Simulation summary

peroxide defect formed by hole self-trapping (charge state +2) in a-InGaZnO4 (cooling rate 270 K/ps), in the few-Å vicinity of a VBM O atom, initially threefold coordinated (Ga 1.86 Å, Zn 1.93 Å, In 2.09 Å) by r2SCAN (remark: a learned potential made the glass; not checked against measurements, and a related check on crystals missed; one site in one model; the holes would rather be in the valence band) => (0/+2) CTL below the CBM 1.58 eV, (0/+2) CTL above the VBM -0.07 eV